When YRhB4 (space group Pbam) (r2SCAN structure, axes c < a < b) is calculated with HSE06, the mean Fermi velocity is 4.82 ×10⁵ m/s. We ran r2SCAN on an O atom (bonded to 1 In and 2 Ga; 3.15 Å from the defect) at an O vacancy (charge 0; the missing O was bonded to 4 In; nearest metals In at 1.8 Å, In at 2.2 Å, In at 2.3 Å, In at 2.4 Å and Ga at 3.6 Å) in amorphous In-Ga oxide (In:Ga = 3:1) (remark: not checked against measurements; a learned potential made the glass; with the core hole its sign may differ) and found that its initial-state O 1s binding-energy shift (relative to its element's mean in the defect-free film) is 0.43 eV and its initial-state O 1s binding-energy shift (relative to the same atom without the defect) is 0.36 eV. We ran harmonic transition-state theory on rev-vdW-DF2 on the elementary step CHC* → CH* + C* on TaSi2(10-12) with Si termination (remark: this method missed its lab check on barriers; the surface itself rearranges) and found that its log10 of the backward rate constant in s⁻¹ (300 °C, per site at unit coverages) is 7.3. We ran harmonic transition-state theory on optB88-vdW//rev-vdW-DF2 on SiF4* → SiF3* + F* on the Si-terminated NbSi2(10-12) surface (remark: the same calculation in rev-vdW-DF2 missed its lab check on barriers) and found that its log10 of the forward rate constant in s⁻¹ (200 °C) is 4.9, its log10 of the forward rate constant in s⁻¹ (300 °C) is 6.0, its log10 of the forward rate constant in s⁻¹ (400 °C) is 6.8, its log10 of the backward rate constant in s⁻¹ (300 °C, per site at unit coverages) is 4.1 and its log10 of the reaction probability per collision from the gas (300 °C) is -6.5. When the etch step Cl2(g) → Cl (on a further Si) + Cl (on the site's own Si and its neighbour Si), with the surface's Si-Si (the named bond) parted (the first reaction of Cl2 near the Si-Si dimer bond of (*Si)2(*SiH)SiCl) on Si(100)-(2×1):H with one H on each dimer atom (1.18 nm² supercell) is calculated with transition-state theory on rev-vdW-DF2//r2SCAN+rVV10 (remark: r2SCAN+rVV10 missed its lab check on barriers; another bond may react more easily), the log10 of the rate of crossing the barrier in s⁻¹ (from the gas at 1 Torr, per free site, 25 °C) is 1.5, the log10 of the rate of crossing the barrier in s⁻¹ (from the gas at 1 Torr, per free site, 250 °C) is 2.0, the log10 of the rate of crossing the barrier in s⁻¹ (from the gas at 1 Torr, per free site, 600 °C) is 2.5, the log10 of the rate constant of crossing the barrier in s⁻¹ (from the adsorbed state, 25 °C) is 7.0, the log10 of the rate constant of crossing the barrier in s⁻¹ (from the adsorbed state, 250 °C) is 9.2 and the log10 of the rate constant of crossing the barrier in s⁻¹ (from the adsorbed state, 600 °C) is 10.4. We ran r2SCAN on an O atom (bonded to 1 In, 1 Ga and 2 Zn; 3.35 Å from the defect) at an O vacancy (charge 0; the missing O was bonded to 1 In, 1 Ga and 2 Zn; nearest metals Zn at 1.7 Å, In at 1.7 Å, Ga at 2.0 Å, Zn at 2.4 Å and Zn at 3.5 Å) in amorphous indium gallium zinc oxide with an atomic ratio of In:Ga:Zn = 2:1:3 (remark: such values missed their lab check; a learned potential made the glass; it may ionize in a larger cell; includes a lasting rearrangement of the glass) and found that its quadrupole coupling C_Q of ¹⁷O is -2.66 MHz and its field-gradient asymmetry η is 0.87. We ran r2SCAN on the point defect V(Ni) in Ni2Al3 (space group #164) and found that its relaxation volume (135-site supercell) is -1.8 Å³. We ran HSE06 on ferroelectric orthorhombic (Pca2_1) Hf0.25Zr0.75O2 with 1.56% uncompensated oxygen vacancies (per O site) (σ = 0, single SQS configuration, Zr24Hf8O63) (remark: not checked against measurements) and found that its lattice constant a is 5.260 Å, its lattice constant b is 5.052 Å and its lattice constant c is 5.070 Å.